HSE06 run on ZnAsP (I212121) finished: calculated smallest direct band-gap energy Eg,dir = 2.17 eV
HSE06 run on Tl2SnS3 (thallium tin sulfide) (Cmcm, No. 63) finished: calculated smallest direct band-gap energy Eg,dir = 1.56 eV, calculated Eg (with SOC) = 1.33 eV; vs expt.: Tl2SnS3 (C2/m): band gap = 1.44 eV (indirect); Tl2SnS3 (monoclinic, C2/m): band gap = 1.44 eV